Calculations on Pb₃HgSe₂Te₂ (Amm2) with mBJ yield an onset of strong absorption (10 per μm) of 1.607 eV, a reflectance at 589 nm of 48.55 %, a refractive index at 589 nm of 4.869, an extinction coefficient at 589 nm of 1.847, a refractive index at 193 nm of 1.277 and an extinction coefficient at 193 nm of 1.599.

With PBEsol, we obtain for Sr2CuF6 (Cmce) (-0.5% uniaxial strain along [100]) a theoretical band gap of 1.35 eV.

Measurements on unstrained CdIn2S4 (Fd-3m) find a hole mass of 0.3 m_e. With rSCAN, we obtain for CdIn2S4 (R-3m) (on the lattice of CdBi2S4) a hole mass (harmonic mean over directions) of 1.298 m_e.

With N12-SX, we obtain for ordered PbS₀.₂₅Se₀.₂₅Te₀.₅ (Imma) (Imma ordering, 62% unlike pairs) (remark: doubtful: it includes the strain energy of another functional's geometry) an energy relative to the Cmmm order of -9.658 meV/atom.

With SevenNet-0 (machine-learned potential), we obtain for InGaAlSb₃ (Cm) (uniaxial strain ε = -3% along [001]) a lowest optical phonon at the zone centre (negative if imaginary) of 49.39 cm⁻¹.

With PET-OMat-S (machine-learned potential), we obtain for Nb₂Ru₃Sn₂ (R3m) an energy of formation of -0.27 eV per atom.

Calculations on HgCd₂SSe₂ (Cm) with HSE06 yield a theoretical smallest direct gap of 1.027 eV, a hole mass (harmonic mean over directions) of 0.229 m_e, a shear modulus (Hill average) of 17.12 GPa, a Young's modulus (Hill average) of 46.39 GPa, a Poisson's ratio (Hill average) of 0.355 and a longitudinal speed of sound in a polycrystal of 3.530 km/s.

With SevenNet-l3i5 (machine-learned potential), we obtain for PtAgF₆ (P3̄1c) a shear modulus (Hill average) of 8.53 GPa, a Young's modulus (Hill average) of 22.70 GPa, an energy relative to the R-3 structure of -0.22 meV/atom, a Poisson's ratio (Hill average) of 0.331, a longitudinal speed of sound in a polycrystal of 2.415 km/s and a transverse speed of sound in a polycrystal of 1.214 km/s.